DFT results

We ran HSE06 ΔSCF on r2SCAN+rVV10 geometries on a surface Hf atom (bonded to 6 O, and to Cl of the adsorbate; 1.0 Å below the adsorbate-free surface's top heavy atom; one of 2 alike) beside intact adsorbed MoO2Cl2 on clean monoclinic HfO2(-111) surface (adsorbate coverage of 0.76 per nm²) (remark: its lab check passed, but had no case like this; its calibration, in a metal, may not carry over; less sure for a transition metal in a compound) and found that its binding energy E_b of the hafnium 4f7/2 level with respect to the vacuum level of the surface without adsorbates (calibrated to one measured line) is 21.69 eV.